First-principles data

[r²SCAN] Pd1 Sn4 Y2 (space group Amm2, orthorhombic): average Bader volume of Y = 17.7 Å^3, average Bader volume of Pd = 23.1 Å^3, average Bader volume of Sn = 29.1 Å^3
[r²SCAN] zavaritskite (bismuth oxyfluoride): average Bader volume of Bi = 17.5 Å^3, average Bader volume of O = 14.0 Å^3, average Bader volume of F = 14.1 Å^3